Compound	Space group	System	Method	Result
Sc4Ru3Co	I4/mmm	(100) surface, 6.7 Å film	GGA-PBEsol	density of states within about 0.2 eV of the Fermi level 1.173 states/eV per atom; spin polarisation near the Fermi level -19.12 %; largest spin moment on one atom 0.700 μB
La$_2$Ru$_3$RhGe$_4$	P-4m2	neutral native La interstitial (La$_\text{i}$), supercell of 30 atoms	HSE	density of states within about 0.4 eV of the Fermi level 0.309 states/eV per atom